Computed values

spinel MgRh2O4
functional: r²SCAN
band-gap shift per unit pressure: 8.4 meV/GPa
calculated ∂Eg/∂(ln V): -1.59 eV
calculated volume deformation potential of the minimum direct band gap: -1.59 eV
inverse volume compressibility: 188 GPa

CuGa5S8 (space group P-42m)
functional: r²SCAN
band-gap shift per unit pressure: 77.6 meV/GPa
calculated ∂Eg/∂(ln V): -4.08 eV
calculated volume deformation potential of the minimum direct band gap: -4.39 eV
inverse volume compressibility: 52.6 GPa

BaMg2V2O8 (space group R-3)
functional: r²SCAN
band-gap shift per unit pressure: 5.6 meV/GPa
calculated ∂Eg/∂(ln V): -0.36 eV
calculated volume deformation potential of the minimum direct band gap: -0.68 eV
inverse volume compressibility: 64.3 GPa

La2ZnMnO6 (space group P21/c)
functional: r²SCAN+U
band-gap shift per unit pressure: 20.7 meV/GPa
calculated ∂Eg/∂(ln V): -3.37 eV
calculated volume deformation potential of the minimum direct band gap: -3.20 eV
volume scaling exponent of the magnetic moment: 0.42
inverse volume compressibility: 163 GPa

Y5GaS9 (space group P-1)
functional: r²SCAN+rVV10
band-gap shift per unit pressure: -64.8 meV/GPa
calculated ∂Eg/∂(ln V): 3.37 eV
calculated volume deformation potential of the minimum direct band gap: 3.28 eV
inverse volume compressibility: 52.0 GPa

K3Ta3Si2O13 (space group P-62m)
functional: r²SCAN
band-gap shift per unit pressure: 45.4 meV/GPa
calculated ∂Eg/∂(ln V): -5.26 eV
calculated volume deformation potential of the minimum direct band gap: -5.26 eV
inverse volume compressibility: 116 GPa

Co(NH3)2Cl2 (space group C2/m)
functional: r²SCAN+U+rVV10
band-gap shift per unit pressure: -49.8 meV/GPa
calculated ∂Eg/∂(ln V): 1.33 eV
calculated volume deformation potential of the minimum direct band gap: 1.40 eV
volume scaling exponent of the magnetic moment: 0.02
inverse volume compressibility: 26.8 GPa

C11H9FN2O2 (space group P-1)
functional: r²SCAN+rVV10
band-gap shift per unit pressure: -96.3 meV/GPa
calculated ∂Eg/∂(ln V): 1.46 eV
calculated volume deformation potential of the minimum direct band gap: 1.46 eV
inverse volume compressibility: 15.2 GPa

CsCeS2 (space group R-3m)
functional: r²SCAN+rVV10
band-gap shift per unit pressure: -107 meV/GPa
calculated ∂Eg/∂(ln V): 4.48 eV
calculated volume deformation potential of the minimum direct band gap: 4.43 eV
volume scaling exponent of the magnetic moment: 0.09
inverse volume compressibility: 41.9 GPa

MoP4O12 (space group P-1)
functional: r²SCAN+U
band-gap shift per unit pressure: 2.1 meV/GPa
calculated ∂Eg/∂(ln V): -0.06 eV
calculated volume deformation potential of the minimum direct band gap: -0.03 eV
volume scaling exponent of the magnetic moment: 0.00
inverse volume compressibility: 30.3 GPa

GdOCl (space group P4/nmm)
functional: r²SCAN
band-gap shift per unit pressure: 2.2 meV/GPa
calculated ∂Eg/∂(ln V): -0.17 eV
calculated volume deformation potential of the minimum direct band gap: -0.17 eV
volume scaling exponent of the magnetic moment: 0.00
inverse volume compressibility: 76.5 GPa

CuTaO3F (space group P-1)
functional: r²SCAN
band-gap shift per unit pressure: 1.7 meV/GPa
calculated ∂Eg/∂(ln V): -0.11 eV
calculated volume deformation potential of the minimum direct band gap: 0.24 eV
volume scaling exponent of the magnetic moment: 0.12
inverse volume compressibility: 67.5 GPa